MoZrSeTe$_{3}$ (space group P3m1, no. 156)
functional: HSE06 hybrid DFT
density of electronic states g(E) within roughly 0.4 eV on either side of the Fermi level: 0.184 states/eV per atom

Ir$_{4}$Pt$_{6}$Ni$_{2}$CuAu$_{3}$ (space group P1, no. 1)
functional: DFT-LDA
density of electronic states g(E) within roughly 0.4 eV on either side of the Fermi level: 1.194 states/eV per atom

CrPt$_{5}$P (space group P4/mmm, no. 123), spins alternating (110) planes
functional: r2SCAN meta-GGA
density of electronic states g(E) within roughly 0.4 eV on either side of the Fermi level: 0.677 states/eV per atom
largest atomic spin magnetic moment: 3.444 μ_B
ΔE vs. ferromagnetic start: 70.25 meV per Cr atom

TaTi$_{3}$V$_{6}$W$_{2}$ (space group R$\bar{3}$m, no. 166), R-3m order with 12% unlike pairs
functional: HSE06 hybrid DFT
density of electronic states g(E) within roughly 0.4 eV on either side of the Fermi level: 1.266 states/eV per atom

Pt$_{5}$Ga$_{3}$ (space group Pbam, no. 55), -3% uniaxial strain along [001]
functional: r²SCAN+SOC
density of electronic states g(E) within roughly 0.4 eV on either side of the Fermi level: 0.273 states/eV per atom

FeGe2 (space group P4/mmm), no spin
functional: GGA-PBEsol
density of electronic states g(E) within roughly 0.4 eV on either side of the Fermi level: 0.581 states/eV per atom
total energy with respect to the ferromagnetically initialised solution: 2.70 meV per Fe atom

Sr$_{3}$Au$_{2}$Sn$_{3}$Pb (space group P1, no. 1), P1 order with 50% unlike pairs
functional: GGA-PBEsol
density of electronic states g(E) within roughly 0.4 eV on either side of the Fermi level: 0.407 states/eV per atom
relative energy vs. the Cm ordering with 33% heteroatomic pairs: -5.306 meV atom⁻¹

Ta3Ge (space group I-4), +1.5% biaxial strain in the (001) plane
functional: r2SCAN meta-GGA
density of electronic states g(E) within roughly 0.4 eV on either side of the Fermi level: 0.600 states/eV per atom
strain energy: 9.148 meV atom⁻¹
⟨σ$_{∥}$⟩ (tension positive): 5.708 GPa

Ba$_{6}$Re$_{2}$N$_{6}$O (space group R$\bar{3}$, no. 148)
functional: MS-PBEl
density of electronic states g(E) within roughly 0.4 eV on either side of the Fermi level: 0.527 states/eV per atom
largest atomic spin magnetic moment: 0.000 μ_B

HfTiTa$_{2}$Si$_{8}$ (space group P2, no. 3)
functional: GGA-PBEsol
density of electronic states g(E) within roughly 0.4 eV on either side of the Fermi level: 0.269 states/eV per atom

MnFePtPd (space group Imm2), on the lattice of MnFePtNi
functional: HSE06 hybrid DFT
density of electronic states g(E) within roughly 0.4 eV on either side of the Fermi level: 0.394 states/eV per atom
largest atomic spin magnetic moment: 4.322 μ_B

TiPdGe (space group Pnma, no. 62), +1% uniaxial strain along [001]
functional: GGA-PBEsol
remark: doubtful: the average over energy may be far from the value at the Fermi level itself, and can even change the other way
density of electronic states g(E) within roughly 0.4 eV on either side of the Fermi level: 0.478 states/eV per atom

Ti6RuTeSe (space group P-62m)
functional: GGA-PBEsol
density of electronic states g(E) within roughly 0.4 eV on either side of the Fermi level: 0.908 states/eV per atom
VRH shear modulus G: 63.87 GPa
Hill-averaged Young's modulus: 166.3 GPa
highest Γ-point phonon frequency of the simulation cell: 313.2 cm⁻¹
energy relative to the P$\bar{6}$ ordering: 1.505 meV atom⁻¹
Poisson's ratio from the Hill-averaged bulk and shear moduli: 0.302

Ti$_{4}$VGe$_{3}$ (space group I4/mcm, no. 140), +2.4% uniaxial strain along [110], other dimensions held
functional: r2SCAN meta-GGA
density of electronic states g(E) within roughly 0.4 eV on either side of the Fermi level: 0.804 states/eV per atom
strain energy: 8.059 meV atom⁻¹
uniaxial stress σ (positive in tension): 7.088 GPa

TaNiPt (space group C2/m, no. 12)
functional: BLYP
remark: doubtful: the average over energy may be far from the value at the Fermi level itself, and can even change the other way
density of electronic states g(E) within roughly 0.4 eV on either side of the Fermi level: 0.489 states/eV per atom

PtSiGe (space group P4/nmm, no. 129)
functional: DFT-LDA
density of electronic states g(E) within roughly 0.4 eV on either side of the Fermi level: 0.345 states/eV per atom

MnRu$_{2}$Ga (space group R$\bar{3}$m, no. 166), +0.75% biaxial strain in the (10-10) plane
functional: GGA-PBEsol
density of electronic states g(E) within roughly 0.4 eV on either side of the Fermi level: 0.478 states/eV per atom
largest atomic spin magnetic moment: 2.548 μ_B
strain energy: 2.193 meV atom⁻¹
⟨σ$_{∥}$⟩ (tension positive): 3.547 GPa

W$_{5}$Mo$_{7}$ (space group P2/m, no. 10), -2% biaxial strain in the (001) plane
functional: r²SCAN-L
remark: doubtful
density of electronic states g(E) within roughly 0.4 eV on either side of the Fermi level: 0.543 states/eV per atom

TiNbAl$_{6}$ (space group Cmmm, no. 65)
functional: DFT-LDA
density of electronic states g(E) within roughly 0.4 eV on either side of the Fermi level: 0.331 states/eV per atom

pyrochlore Lu$_{2}$V$_{2}$O$_{7}$, at 2 GPa
functional: GGA-PBEsol
remark: doubtful: the average over energy may be far from the value at the Fermi level itself, and can even change the other way
density of electronic states g(E) within roughly 0.4 eV on either side of the Fermi level: 0.478 states/eV per atom

ScBi$_{3}$Ru$_{2}$O$_{9}$ (space group C2/m, no. 12)
functional: SCAN+rVV10
density of electronic states g(E) within roughly 0.4 eV on either side of the Fermi level: 0.269 states/eV per atom
spin polarisation near the Fermi level: -70.01 %
largest atomic spin magnetic moment: 0.881 μ_B

Y$_{4}$RuNi$_{3}$ (space group I4/mmm, no. 139), -0.75% biaxial strain in the (001) plane
functional: HSE06 hybrid DFT
density of electronic states g(E) within roughly 0.4 eV on either side of the Fermi level: 0.475 states/eV per atom

TaTiNbW$_{4}$Cr (space group R$\bar{3}$m, no. 166), R-3m order with 0% unlike pairs
functional: GGA-PBEsol
density of electronic states g(E) within roughly 0.4 eV on either side of the Fermi level: 0.819 states/eV per atom
energy relative to the R3m ordering: 1.284 meV atom⁻¹

HfCoGe (space group Pnma, no. 62), -1.2% biaxial strain in the (001) plane
functional: GGA-PBEsol
remark: doubtful: the average over energy may be far from the value at the Fermi level itself, and can even change the other way
density of electronic states g(E) within roughly 0.4 eV on either side of the Fermi level: 0.696 states/eV per atom

Ba$_{2}$Mg$_{6}$SnSi$_{2}$ (space group Cm, no. 8)
functional: GGA-PBEsol
density of electronic states g(E) within roughly 0.4 eV on either side of the Fermi level: 0.398 states/eV per atom

CdZr$_{3}$C$_{2}$ (space group P6$_{3}$/mmc, no. 194)
functional: GGA-PBEsol
density of electronic states g(E) within roughly 0.4 eV on either side of the Fermi level: 0.489 states/eV per atom

Ti$_{3}$GaN$_{2}$ (space group P6$_{3}$/mmc, no. 194), at 5 GPa
functional: r²SCAN+SOC
density of electronic states g(E) within roughly 0.4 eV on either side of the Fermi level: 0.457 states/eV per atom

ScAu$_{6}$Zn (space group Cm, no. 8)
functional: GGA-PBEsol
density of electronic states g(E) within roughly 0.4 eV on either side of the Fermi level: 0.485 states/eV per atom
energy relative to the P4/mmm ordering: 0.873 meV atom⁻¹

MoTaHf$_4$Zr$_2$Ge$_4$ (space group I4mm, No. 107)
functional: r2SCAN meta-GGA
density of electronic states g(E) within roughly 0.4 eV on either side of the Fermi level: 0.652 states/eV per atom
second-order elastic constant C$_{11}$: 216.0 GPa
second-order elastic constant C$_{12}$: 87.03 GPa
second-order elastic constant C$_{13}$: 96.13 GPa
second-order elastic constant C$_{33}$: 286.5 GPa
second-order elastic constant C$_{44}$: -58.13 GPa

Hf$_{7}$AlC$_{2}$N$_{2}$ (space group Pmm2, no. 25)
functional: BEEF-vdW
density of electronic states g(E) within roughly 0.4 eV on either side of the Fermi level: 0.492 states/eV per atom

CSi$_{7}$ (space group R$\bar{3}$m, no. 166)
functional: vdW-DF2
density of electronic states g(E) within roughly 0.4 eV on either side of the Fermi level: 0.093 states/eV per atom

Cu4AlInS6 (space group Cm), +1% uniaxial strain along [001]
functional: r²SCAN+SOC
density of electronic states g(E) within roughly 0.4 eV on either side of the Fermi level: 0.526 states/eV per atom